Task: estimate the r²SCAN shifted to the HSE06 gap result for CaBe2P2 (space group P-3m1, #164).
Answer: computed absorption edge offset above Eg 1.18 eV, direct absorption edge (α = 10 μm⁻¹) 2.90 eV, α_direct at λ = 589 nm 0.00 per μm and η_max of an ideal 0.5 μm thick solar cell (direct transitions only) 6.7 %